InGaZnO₄ in the amorphous state, O atom (bonded to 3 In, 1 Ga and 1 Zn at 1.94 to 2.43 Å), melt-quench model no. 6, without defects
functional: HSE06 on r2SCAN geometries
remark: such values missed their lab check; a learned potential made the glass
quadrupole coupling C_Q of ¹⁷O: 1.03 MHz